Simulation summary

NaLi2CrO4 [I-42m], neutral Li_Cr defect, calculated in a cell of 32 atoms by r2SCAN0 (remark: doubtful) => computed width of the largest electronic gap close to E_F 1.892 eV